Computed values

## tetragonal V-Mn-Ga compound VMn$_5$Ga$_4$ (P4/mmm, tetragonal)
r²SCAN results
volume: 14.3 Å³ per atom

## tetragonal Ca-Ag-Au-Ga compound Ca$_2$AgAu$_3$Ga$_4$ (P-4m2, tetragonal)
r²SCAN results
volume: 20.2 Å³ per atom

## hexagonal potassium barium lanthanum fluoride KBaLaF$_6$ (P-6, hexagonal)
r²SCAN results
volume: 16.3 Å³ per atom

## tetragonal scandium hafnium aluminum nitride Sc$_2$HfAlN (P4/mmm, tetragonal)
r²SCAN results
volume: 16.9 Å³ per atom

## tetragonal yttrium platinum gold silicide Y$_2$Pt$_3$AuSi$_4$ (P-4m2, tetragonal)
r²SCAN results
volume: 17.5 Å³ per atom

## rhombohedral B2 O6 Pu1 Yb1 (R-3, rhombohedral)
r²SCAN results
volume: 12.3 Å³ per atom

## monoclinic potassium gallium telluride KGaTe$_2$ (C2/c, monoclinic)
r²SCAN+rVV10 results
volume: 35.0 Å³ per atom

## monoclinic zinc iron chloride ZnFe$_2$Cl$_8$ (C2/m, monoclinic)
r²SCAN+U+rVV10 results
volume: 25.2 Å³ per atom

## Cu3 Dy1 S3 (R-3)
r²SCAN results
volume: 17.4 Å³ per atom

## LaAgTe2 (P2/m)
r²SCAN+rVV10 results
volume: 33.4 Å³ per atom

## cubic Lu1 O6 Po1 Ra2 (Fm-3m, cubic)
r²SCAN results
volume: 16.4 Å³ per atom

## tetragonal Zr-Au compound Zr$_3$Au$_4$ (I4/mmm, tetragonal)
r²SCAN results
volume: 19.4 Å³ per atom